* InTi2Mo in P4/mmm: DFT (PBEsol) resistivity times mean free path, ρλ (mean over directions) 13.01 10⁻¹⁶ Ω m², resistivity times mean free path, ρλ (in the basal plane) 12.79 10⁻¹⁶ Ω m², resistivity times mean free path, ρλ (along c) 13.47 10⁻¹⁶ Ω m², Poisson's ratio (Hill average) 0.314, longitudinal speed of sound in a polycrystal 5.393 km/s, transverse speed of sound in a polycrystal 2.809 km/s